Calculated properties

According to HSE06, MoN (Pnma) (remark: doubtful: it includes the strain energy of another functional's geometry) has an energy relative to the P63/mmc structure of -22.51 meV/atom.
According to B3PW91, CaH2 (P42/mnm, No. 136) (remark: doubtful: it includes the strain energy of another functional's geometry) has an energy relative to the P63/mmc structure of 34.25 meV/atom.